First-principles data

At the PBEsol level, a single-layer NbOI2 sheet with the NbOI2-type lattice (at +1% biaxial strain, relaxed from a polar start) (remark: not checked against measurements) shows a lattice parameter along the M–O–M chain direction of 3.898 angstrom, a lattice constant along the halide-bridged axis of 7.541 angstrom, a separation of the two outermost atomic planes of 4.53 angstrom, a metal–metal dimerization (long minus short M–M distance across the halogen bridges) of 1.257 angstrom, an in-plane P_2D of 112 pC/m and an effective charge per metal atom averaged over the polar displacement of 9.9 e.